DFT results

Co on Mo's site beside a vacancy of Te in free-standing monolayer 2H-MoTe2 by HSE06 (remark: such values missed their lab check) -> ε(-1/0) − E_v 0.72 eV, E_c − ε(-1/0) 0.84 eV, vacuum-referenced (0/-1) charge transition level -4.49 eV
BN (F-43m, #216), Cr_B center, spin magnetic moments of 2 and 3 μB in charge states +1 and 0, respectively by DD-r²SCAN -> ε(0/+1) − E_v 3.07 eV, E_c − ε(0/+1) 3.61 eV